Simulation summary

HSE06 ΔSCF on r2SCAN+rVV10 geometries predicts that a surface O atom (bonded to 3 Hf; 2.7 Å below the adsorbate-free surface's top heavy atom) beside intact adsorbed Cl2 on clean m-HfO₂(001) (surface coverage 0.95 nm⁻²) (remark: its lab check passed, but had no case like this; the surface is metastable, as it has a lower form; partly dissociated, with a bond stretched by over 18%; at best metastable, as a reacted form is lower; a bond of the surface opens) has an O 1s core-level binding energy (CLBE, from the surface's pre-adsorption vacuum level, aligned to one measured peak) of 535.67 eV and an O 1s core-level shift with respect to the substrate line of -0.38 eV.
PBEsol ΔSCF on r2SCAN+rVV10 geometries predicts that an O atom (in C6H13O3V; bonded to V) of the adsorbed product of the step O-VO(OiPr)2* + H → O-VO(OiPr)(OCMe2)* + H2 (earlier: VO(OiPr)3 binds at O-H and loses OiPr as iPrOH) on α-cristobalite SiO2(101) with 4.9 single silanols per nm² (coverage 0.61 per nm²) (remark: its lab check passed, but had no case like this; the product may have lower forms) has an O 1s core-level binding energy (CLBE, from the surface's pre-adsorption vacuum level, aligned to one measured peak) of 535.83 eV and an O 1s core-level shift with respect to the substrate line of -2.11 eV.